Within r2SCAN on r2SCAN+rVV10 geometries, a Pca2_1 HfO₂ (100) slab in vacuum (6 cation layers) (polar along c, bare 1×2 cell, Zr-doped (1 Zr for Hf per 51 Å² cell), dopants at the outermost cation layer) (remark: not checked against measurements) is found to have a solution energy (taking up monoclinic ZrO2 and giving off monoclinic HfO2) of -0.160 eV per Zr and a change on doping in the vacuum-level step (face near the dopants minus far face) of -0.06 eV.